First-principles data

formula, space group, case, method, remark, result
HgKAs, "P63/mmc, #194", r2SCAN structure, HSE06 + Boltzmann transport with a constant mean free path, "the same calculation in r2SCAN missed its lab check; without dispersion, so weakly bound layers or chains may lie too far apart; its Fermi surface is small, so slight doping could change this greatly; it has a gap, or nearly one, in some functional, so may be no metal; the mean Hall coefficient's sign depends on the scattering that is assumed; may not be converged; so anisotropic that a polycrystal's value can lie far from the mean", "ordinary low-field Hall coefficient RH for B ∥ a at 295 K (negative for electrons) 797 ×10⁻¹⁰ m³/C; initial slope dρ_H/dB of the ordinary Hall resistivity at 295 K for B ∥ c (negative if electron-like) -933 ×10⁻¹⁰ m³/C; 295 K ordinary Hall coeff. (low field, avg. over directions, − for electrons, + for holes) 220 ×10⁻¹⁰ m³/C"
SnNi4Lu, "F-43m, #216", r2SCAN structure, PBEsol + Boltzmann transport with a constant mean free path, the same calculation in r2SCAN missed its lab check, "295 K ordinary Hall coeff. (low field, − for electrons, + for holes) -0.386 ×10⁻¹⁰ m³/C"
Mo3CoB3, Cmcm, "r2SCAN structure, axes a < b < c", HSE06 + Boltzmann transport with a constant relaxation time, the same calculation in r2SCAN missed its lab check on Hall coefficients for a constant mean free path; a component's sign depends on the scattering that is assumed, "ordinary low-field Hall coefficient RH for B ∥ a at 295 K (negative for electrons) 6.94 ×10⁻¹⁰ m³/C; weak-field ordinary Hall coefficient at 295 K with the magnetic field along the b axis -1.48 ×10⁻¹⁰ m³/C; initial slope dρ_H/dB of the ordinary Hall resistivity at 295 K for B ∥ c (negative if electron-like) -7.28 ×10⁻¹⁰ m³/C; 295 K ordinary Hall coeff. (low field, avg. over directions, − for electrons, + for holes) -0.606 ×10⁻¹⁰ m³/C"
MoHfGe, "Pnma, #62", "r2SCAN structure, axes b < a < c", r²SCAN + Boltzmann transport with a constant relaxation time, this method missed its lab check on Hall coefficients for a constant mean free path; a component's sign depends on the scattering that is assumed, "ordinary low-field Hall coefficient RH for B ∥ a at 295 K (negative for electrons) -2.21 ×10⁻¹⁰ m³/C; weak-field ordinary Hall coefficient at 295 K with the magnetic field along the b axis -7.63 ×10⁻¹⁰ m³/C; initial slope dρ_H/dB of the ordinary Hall resistivity at 295 K for B ∥ c (negative if electron-like) 0.241 ×10⁻¹⁰ m³/C; 295 K ordinary Hall coeff. (low field, avg. over directions, − for electrons, + for holes) -3.20 ×10⁻¹⁰ m³/C"
Heusler InPd2Sc, -, r2SCAN structure, r²SCAN + spin-orbit coupling + Boltzmann transport with a constant mean free path, the same calculation in r2SCAN missed its lab check; the lattice has imaginary phonons at 295 K in one or more functionals, "295 K ordinary Hall coeff. (low field, − for electrons, + for holes) 0.984 ×10⁻¹⁰ m³/C"
cubic Laves phase Rh2Y, -, r2SCAN structure, r²SCAN + Boltzmann transport with a constant relaxation time, this method missed its lab check on Hall coefficients for a constant mean free path, "295 K ordinary Hall coeff. (low field, − for electrons, + for holes) 0.979 ×10⁻¹⁰ m³/C"
PbIn4Sr3, "Cmcm, #63", "r2SCAN structure, axes a < b < c", LAK + Boltzmann transport with a constant mean free path, the same calculation in r2SCAN missed its lab check; the mean Hall coefficient's sign depends on the scattering that is assumed; so anisotropic that a polycrystal's value can lie far from the mean, "ordinary low-field Hall coefficient RH for B ∥ a at 295 K (negative for electrons) -42.8 ×10⁻¹⁰ m³/C; weak-field ordinary Hall coefficient at 295 K with the magnetic field along the b axis -15.4 ×10⁻¹⁰ m³/C; initial slope dρ_H/dB of the ordinary Hall resistivity at 295 K for B ∥ c (negative if electron-like) 33.0 ×10⁻¹⁰ m³/C; 295 K ordinary Hall coeff. (low field, avg. over directions, − for electrons, + for holes) -8.40 ×10⁻¹⁰ m³/C"
cementite-type Pd3P, -, "r2SCAN structure, axes c < a < b", HSE06 + Boltzmann transport with a constant relaxation time, the same calculation in r2SCAN missed its lab check on Hall coefficients for a constant mean free path, "ordinary low-field Hall coefficient RH for B ∥ a at 295 K (negative for electrons) 0.702 ×10⁻¹⁰ m³/C; weak-field ordinary Hall coefficient at 295 K with the magnetic field along the b axis -1.15 ×10⁻¹⁰ m³/C; initial slope dρ_H/dB of the ordinary Hall resistivity at 295 K for B ∥ c (negative if electron-like) -2.38 ×10⁻¹⁰ m³/C; 295 K ordinary Hall coeff. (low field, avg. over directions, − for electrons, + for holes) -0.943 ×10⁻¹⁰ m³/C"
SrZn5, P6/mmm, r2SCAN structure, r²SCAN + spin-orbit coupling + Boltzmann transport with a constant mean free path, the same calculation in r2SCAN missed its lab check, "ordinary low-field Hall coefficient RH for B ∥ a at 295 K (negative for electrons) 1.72 ×10⁻¹⁰ m³/C; initial slope dρ_H/dB of the ordinary Hall resistivity at 295 K for B ∥ c (negative if electron-like) 0.212 ×10⁻¹⁰ m³/C; 295 K ordinary Hall coeff. (low field, avg. over directions, − for electrons, + for holes) 1.22 ×10⁻¹⁰ m³/C"
Ir4Ba3Ge16, "I4/mmm, #139", r2SCAN structure, r²SCAN + Boltzmann transport with a constant mean free path, "this method missed its lab check; a component's sign depends on the scattering that is assumed; the bands' parts of the mean Hall coefficient nearly cancel, so unequal scattering could change even its sign", "ordinary low-field Hall coefficient RH for B ∥ a at 295 K (negative for electrons) 2.38 ×10⁻¹⁰ m³/C; initial slope dρ_H/dB of the ordinary Hall resistivity at 295 K for B ∥ c (negative if electron-like) -1.79 ×10⁻¹⁰ m³/C; 295 K ordinary Hall coeff. (low field, avg. over directions, − for electrons, + for holes) 0.987 ×10⁻¹⁰ m³/C"
Ta6Zn7, R-3m, r2SCAN structure, r²SCAN + Boltzmann transport with a constant relaxation time, this method missed its lab check on Hall coefficients for a constant mean free path, "ordinary low-field Hall coefficient RH for B ∥ a at 295 K (negative for electrons) 6.11 ×10⁻¹⁰ m³/C; initial slope dρ_H/dB of the ordinary Hall resistivity at 295 K for B ∥ c (negative if electron-like) -19.3 ×10⁻¹⁰ m³/C; 295 K ordinary Hall coeff. (low field, avg. over directions, − for electrons, + for holes) -2.35 ×10⁻¹⁰ m³/C"
AgPd2Ca2, "Immm, #71", "r2SCAN structure, axes a < b < c", LAK + Boltzmann transport with a constant relaxation time, the same calculation in r2SCAN missed its lab check on Hall coefficients for a constant mean free path, "ordinary low-field Hall coefficient RH for B ∥ a at 295 K (negative for electrons) -2.36 ×10⁻¹⁰ m³/C; weak-field ordinary Hall coefficient at 295 K with the magnetic field along the b axis -4.03 ×10⁻¹⁰ m³/C; initial slope dρ_H/dB of the ordinary Hall resistivity at 295 K for B ∥ c (negative if electron-like) -1.19 ×10⁻¹⁰ m³/C; 295 K ordinary Hall coeff. (low field, avg. over directions, − for electrons, + for holes) -2.53 ×10⁻¹⁰ m³/C"